Simulation summary

According to PBEsol ΔSCF on r2SCAN+rVV10 geometries, a Br atom (in Br3Hf; bonded to Hf; accepting an H bond from N; one of 2 alike) of reacted HfBr4 (split into Br3Hf (on N) and Br (on Si)) on amorphous Si$_{3}$N$_{4}$ with NH$_{2}$ and NH surface densities of 4.3 and 4.3 nm⁻², respectively (at a coverage of 0.86/nm²) (remark: its lab check passed, but had no case like this; one small patch, and a learned potential made the glass; the surface is metastable, as it has a lower form; other products may be lower) has a core-level Br 3d5/2 binding energy (from the vacuum level of the adsorbate-free surface, calibrated to one measured line) of 73.39 eV.

According to PBE0-D3(BJ)/SMD//B3LYP-D4 with 12 explicit outer waters, the formation of neutral [Au(OH)(H$_{2}$O)] and H⁺ from the [Au(H$_{2}$O)$_{2}$]⁺ cation in water (remark: the same calculation in ωB97M-V/SMD missed its lab check; the method's mean absolute error on like measurements is 2.2 log units) has a pKa at 25 °C of 3.9.

According to rev-vdW-DF2, an ordered monolayer of the phosphonic acid C18H39O3P (R-PO(OH)2 → RPO3H* + H*, R = octadecyl, H* on a surface anion) on pristine (101) face of TiO$_{2}$ in the anatase structure (3.45 molecules/nm², 2 per cell) (remark: this kind of calculation missed its lab check; such changes were mostly too negative) has a change in work function on coating (the step in the vacuum level, with no band bending) of -1.32 eV.

According to r2SCAN+rVV10, Ti(OMe)4 adsorbed on bare Mo(110) (coverage 0.89 per nm², intact) has a net Bader charge on the adsorbate of -0.96 e and a work function change on adsorption of -1.46 eV.

According to r2SCAN-D4//ωB97X-D3(BJ), the gas-phase ion-pair formation e⁻ + SiH2(OH) → SiH2⁺ + OH⁻ + e⁻ (remark: not checked against measurements) has a thermochemical threshold energy at 0 K of 11.73 eV.

According to r2SCAN on r2SCAN+rVV10 geometries, a surface Ni atom (bonded to 4 Si, and to Cl of the adsorbate; 0.2 Å above the adsorbate-free surface's top heavy atom) beside intact adsorbed AlCl3 on pristine NiSi(010) in the Pnma setting with b as the smallest lattice parameter (at a coverage of 0.89/nm²) (remark: the thin slab distorts; the surface is metastable, as it has a lower form) has a Bader charge of Ni (ground state) of -0.32 e and a Bader charge of Ni (with the core hole, counting its charge) of 0.04 e.

According to transition-state theory on r2SCAN+rVV10 (no better than guessing on published processes), the initial uptake of HfCl4 after the inhibitor (dimethylamino)trimethylsilane (100 Pa; a full layer wherever it stays) on clean W(110) vs. amorphous SiO$_{2}$ with 4.1 OH/nm² (precursor partial pressure 10 Pa) (remark: this method missed its lab check on sticking probabilities; first steps on ideal surfaces, not a film's selectivity; one patch of a glass that a learned potential made; the slab has a lower form; this approach missed its lab check on selectivity; uptake on SiO2 may be too high; uptake on W(110) is rough) has a log10 of the uptake rate on W(110) over that on SiO2 (150 °C) of 9.4 and a log10 of the uptake rate on W(110) over that on SiO2 (250 °C) of 7.7.

At the r2SCAN+rVV10 level, Hf$_{0.5}$Zr$_{0.5}$O$_{2}$ (polar orthorhombic Pca2₁) doped with Al on 6.25% of the cation sublattice and charge-balanced by vacancies on 1.56% of O sites (+1% biaxially strained (111) film, disorder represented by a single Hf$_{15}$Zr$_{15}$Al$_{2}$O$_{63}$ SQS, concerted polarization flip along the tetragonal pathway) (remark: this method missed its lab check; the tetragonal structure is distorted; real films switch at far lower fields) shows an intrinsic coercive field from the path's steepest slope (forward) of 9.1 MV/cm and an intrinsic coercive field from the path's steepest slope (backward) of 4.5 MV/cm.